Simulation summary

Calculations on Mn_{Ti} (6-fold site) in monoclinic Ti₃Ni₄Si₄ [C2/m, no. 12] (1 out of 9) with r²SCAN yield a lattice parameter along the a axis of 7.294 Å, a b lattice parameter of 12.09 Å, a unit-cell parameter c of 3.707 Å, a mean dopant–neighbour distance over the 6 closest atoms of 2.630 Å and a change in cell volume per atom of 0.069 %.

With r2SCAN+D3(BJ), we obtain for neutral Va_{Se} (site 5 of 5) in trigonal TaPt₂SSe₅ [P3m1, no. 156] (supercell size: 36 atoms) an electronic density of states near the Fermi level (within about 0.4 eV) of 0.305 states/eV per atom.

Calculations on cubic ScHf₃N₄ [Pm-3m, no. 221] with DFT-LDA yield an electronic density of states near the Fermi level (within about 0.4 eV) of 0.281 states/eV per atom.

Calculations on tetragonal CrPt₅(110) [P4/mmm, no. 123] (slab thickness = 7.7 Å) with r²SCAN (remark: doubtful: the cells may differ in a second way, such as a distortion that only some of them made, so their differences needn't come from the stated change) yield a magnetization M of 0.48 μB/atom.

Calculations on the (001) surface of Ba3GeO [Pnma] (7.4 Å film) with r²SCAN yield a specific surface energy of 0.40 J/m2.

With GGA-PBEsol, we obtain for trigonal Rh₂Pt(0001) [P-3m1, no. 164] (slab thickness = 6.6 Å) an electronic density of states near the Fermi level (within about 0.2 eV) of 2.027 states/eV per atom.

Calculations on tetragonal W₈Ru [I4/mmm, no. 139] with GGA-PBEsol yield an elastic tensor component C33 of 499.7 GPa, an elastic tensor component C44 of 138.2 GPa, a Poisson's ratio (Voigt–Reuss–Hill average) of 0.314, a polycrystalline longitudinal sound velocity of 5.180 km s⁻¹, an aggregate shear-wave velocity V_S of 2.699 km s⁻¹ and a θ_D from the mean sound velocity of 360.6 K.

With HSE, we obtain for the (11-20) surface of HfPdNiAl [P-6m2] (8.3 Å film) (remark: doubtful: it includes the strain energy of another functional's geometry) a specific surface energy of 2.00 J/m2.

With HSE, we obtain for neutral Va_{Nb} (4-fold site) in orthorhombic Nb₅Si₂P [Fmmm, no. 69] (vs. pure elements, 32 atoms/cell) (remark: doubtful: it includes the strain energy of another functional's geometry) an E_form of 2.22 eV.

Calculations on rhombohedral Ca₄Ag₂Ga(10-11) [R-3m, no. 166] (slab thickness = 4.4 Å) with r²SCAN yield a mean nearest-neighbour distance of 2.959 Å, a separation of the film's two opposite outermost atomic planes of 3.487 Å and a shortest interatomic contact of 2.927 Å.

Calculations on tetragonal Sc₄VRu₅ [P4/mmm, no. 123] with HSE yield an electronic density of states near the Fermi level (within about 0.4 eV) of 0.395 states/eV per atom.

With HSE, we obtain for neutral Oᵢ in monoclinic H₄CoO₂Br₂ [C2/m, no. 12] (vs. pure elements, 27 atoms/cell) (remark: doubtful: it includes the strain energy of another functional's geometry) an E_form of 1.00 eV.

Calculations on Pb_{Si} (next to 4 Si and 4 Zr) in monoclinic zirconium disilicide [C2/c, no. 15] (1 out of 20) with r²SCAN yield a lattice parameter along the a axis of 3.724 Å, a b lattice parameter of 14.97 Å, a unit-cell parameter c of 3.691 Å, a mean dopant–neighbour distance over the 8 closest atoms of 2.849 Å and a change in cell volume per atom of 2.363 %.

With r²SCAN, we obtain for the (100) surface of Hf4TiN5 [I4/m] (10.6 Å film) a work function of 2.31 eV.

Calculations on neutral Zr_{In} in tetragonal ZrIn₂Ga [I4/mmm, no. 139] (vs. pure elements, 36 atoms/cell) with r2SCAN+D3(BJ)-ATM yield an E_form of 0.79 eV.

With r²SCAN, we obtain for monoclinic Mn₂Fe(001) [C2/c, no. 15] (slab thickness = 9.8 Å) a mean nearest-neighbour distance of 2.334 Å, a separation of the film's two opposite outermost atomic planes of 7.700 Å and a shortest interatomic contact of 2.299 Å.